DFT results

| compound | symmetry | functional | remark | formation energy referenced to the Cm phases of Ti3VO8 and Hf3VO8 [meV/atom] |
|---|---|---|---|---|
| HfTi2VO8 | Cm | DFT (LDA) | doubtful: it includes the strain energy of another functional's geometry | 10.18 |